Task: estimate the r2SCAN+rVV10 result for a surface Ge atom (bonded to 3 Ge, and to Ru of the adsorbate; 1.2 Å below the adsorbate-free surface's top heavy atom; one of 2 alike) beside reacted RuO4 (split into GeHO3Ru (with GeH from the slab, on Ge) and O (on Ge)) on H-terminated Ge(100)-(2×1) (one H per dimer atom) (surface coverage 0.78 nm⁻²) (remark: other products may be lower).
Answer: length of the shortest germanium–germanium bond 2.45 Å, longest Ge-Ge bond distance 2.49 Å and substrate–adsorbate bond distance d(Ge–Ru) 2.53 Å

Q: What does HSE06 on r2SCAN geometries give for a Ga atom (bonded to 5 O; to 4 O without the defect; 3.25 Å from the defect) at an O vacancy (charge +2; the missing O was bonded to 2 In and 1 Ga; nearest metals Ga at 2.0 Å, In at 2.3 Å, In at 2.5 Å, Ga at 2.7 Å and In at 3.0 Å) in amorphous In-Ga oxide (In:Ga = 2:1) (remark: such values missed their lab check; a learned potential made the glass; the sign means little, as η is near 1)?
A: The nuclear quadrupole coupling constant C_Q of ⁷¹Ga is -22.2 MHz.

Q: What does RPBE give for Pd_5 cluster adsorbed on Al(111) (putative global minimum, unreacted with the surface) (remark: the same calculation in r2SCAN+rVV10 missed its lab check; a larger cell may hold a lower, longer shape; rests on an intact structure that is metastable against reacting with the surface)?
A: The average adatom–adatom binding energy per atom of the cluster, isolated-adatom reference (positive = attractive) is 0.08 eV, the energy required to detach a single atom from the cluster onto the bare surface as an isolated adatom is 0.11 eV, the E$_{bind}$ per atom, free-atom reference (positive = stable) is 3.79 eV and the E_3 + E_2 − E$_{N}$ (adsorbed clusters, N the total number of atoms) is 0.14 eV.

Task: estimate the DD-r2SCAN result for a Si dopant on a B site in BN (boron nitride) in #216 (spin-polarized, total moment 0 μB at charge state +1 and 1 μB at charge state 0) (remark: one charge is never the lowest (negative U); from an extrapolated curve; such values missed their lab check).
Answer: reorganization energy in charge state 0, from the optimized geometry of charge state +1 0.68 eV and Huang–Rhys factor for lattice relaxation after the charge-state change +1 → 0, evaluated in charge state 0 11

Q: What does r2SCAN-D4//ωB97X-D3(BJ) give for the gas-phase formation of Ni(CH$_{3}$O)$_{2}$ and HCl from Ni(CH$_{3}$O)Cl and CH$_{3}$OH by protonolysis (remark: the same calculation in ωB97M-V missed its lab check on transition metals' reaction enthalpies)?
A: The heat of reaction ΔH at 298 K is 66.4 kJ mol⁻¹.

Task: estimate the PBE0-D3(BJ)//ωB97X-D3(BJ) result for the protonolysis reaction RhCl3F3(g) + HCl(g) → RhCl4F2(g) + HF(g) (remark: the same calculation in ωB97M-V missed its lab check on activation energies; a ground state's spin is unsure; a species has a lower, rearranged form).
Answer: enthalpic barrier on the quartet potential energy surface at 298 K with respect to infinitely separated reactants -12.8 kJ mol⁻¹

Task: estimate the DD-r2SCAN result for N on O's site next to Sr on Hf's site in HfO2 in Pca21 (in its lowest form at each charge) (remark: not checked against measurements).
Answer: relaxation volume ΔV$_{rel}$ of the +1 charge state, Fermi energy at the valence band edge 17.9 Å^3, ΔV$_{rel}$ (q = +1, E$_{F}$ = E$_{C}$) 19.7 Å^3, strain derivative of the defect formation energy, dE_f/dε, for biaxial tension in the (001) plane, q = +1, E$_{F}$ at the VBM -403 meV/% and slope of defect formation energy vs. tensile strain, uniaxial stress along [100], charge +1, Fermi level at the valence band edge -56 meV/%

Task: estimate the HSE06 on r2SCAN geometries result for a Zn atom (bonded to 4 O at 1.92 to 2.00 Å) in amorphous In-Ga-Zn oxide (In:Ga:Zn = 1:4:1) (defect-free, quenched sample 5) (remark: such values missed their lab check; a learned potential made the glass).
Answer: ⁶⁷Zn quadrupole coupling constant (C_Q) 12.9 MHz

Q: What does r2SCAN give for tetragonal (P42/nmc) HfO$_{2}$ co-doped with 6.25 at.% Sr and 6.25 at.% Mo (cation basis) (fully relaxed Hf$_{28}$Sr$_{2}$Mo$_{2}$O$_{64}$ supercell, one special quasi-random structure) (remark: not checked against measurements; the tetragonal cell is distorted, and is tetragonal only on average)?
A: The orientationally averaged ε$_{∞}$ is 4.79.

Task: estimate the LAK on r2SCAN geometries result for a Ga atom (bonded to 4 O; 3.27 Å from the defect) at an O vacancy (charge 0; the missing O was bonded to 3 Ga; nearest metals Ga at 1.4 Å, Ga at 1.5 Å, Ga at 2.3 Å, Ga at 3.3 Å and Ga at 3.3 Å) in Ga$_{2}$O$_{3}$ in the amorphous state (remark: such values missed their lab check; a learned potential made the glass; the sign means little, as η is near 1).
Answer: nuclear quadrupole coupling constant C_Q of ⁷¹Ga -18.6 MHz

Q: What does r2SCAN give for a Sb dopant on a Ta site in TiTaN$_{2}$ in #141 (atomically ordered alloy) (remark: not checked against measurements)?
A: The heat of solution of antimony (references: bulk Sb and bulk Ta) is 6.30 eV.

Q: What does rev-vdW-DF2 give for decomposition of SiH$_{3}$CH$_{3}$* to CH$_{3}$* + SiH$_{3}$* on t-MoSi$_{2}$(112) with Si termination and a precoverage of 12.1 O/nm² (in-plane cell area 1.24 nm²) (remark: this method missed its lab check on clean surfaces' barriers; the surface itself rearranges; the layer rearranges into a higher form than its reference, and a lower one may exist; the layer has a lower arrangement that the search missed; may include a further rebuilding of the surface; only an estimate, as no saddle converged)?
A: The reverse E$_{a}$ relative to isolated adsorbed products is 1.91 eV.

Task: estimate the r2SCAN on HSE06 geometries result for a Ti dopant on an Y site in cubic yttrium(III) oxide (charge +2, spin 1/2, on the Y site with 6 O at a mean 2.28 Å, about C1 symmetry, nucleus: Y with 6 O at 2.21 to 2.40 Å, 2.25 Å from the atom with the most spin).
Answer: Voronoi spin population of the atom -0.013 electrons

Task: estimate the r2SCAN result for antisite Al on the As sublattice in AlAs (aluminium arsenide) (spin-polarized, total moment 1 μB at charge state -1 and 0 μB at charge state -2) (remark: this method missed its lab check).
Answer: charge-state transition level (-1/-2) referenced to the VBM 1.44 eV and charge-state transition level (-1/-2) under the CBM 0.37 eV

Task: estimate the HSE06 (partly with r2SCAN force constants) + T-matrix and Boltzmann transport result for a Ca dopant on a C site in 4H-carborundum (4H, hexagonal C site, q=+3, 1 unpaired e⁻, Ca displaced from the lattice site, 1·10²⁰ defects per cm³, free-carrier scattering neglected) (remark: the same calculation in r2SCAN missed its lab check on dopants that give free carriers; the defect's scattering is probably a little low; leaves out scattering by the defect's spin or reorientation; may not be converged in the phonon mesh; rough, as its electronic state depends on the k-points).
Answer: phonon thermal conductivity normal to the c-axis at 300 K 125 W/m-K and κ$_{L}$ ∥ c at 300 K 120 W/m-K

Q: What does r2SCAN molecular dynamics give for the recoil ejection of Cl from the surface of (100) face of silicon, 2×1 reconstructed and covered with one hydrogen per dimer atom, after gaining 5.1 HCl units per square nanometer (outermost Cl atom with 1 Cl-Si bond to the surface, 4.585 eV recoil along the outward surface normal, 1.18 nm² cell, 0 K, single trajectory)?
A: The ΔE$_{pot}$ at 10.37 fs is 0.51 eV, the ΔE$_{pot}$ at 22.62 fs is 1.34 eV, the ΔE$_{pot}$ at 38.02 fs is 2.08 eV, the ΔE$_{pot}$ at 60.02 fs is 2.63 eV, the ΔE$_{pot}$ at 123.82 fs is 3.38 eV and the ΔE$_{pot}$ at 233.82 fs is 3.29 eV.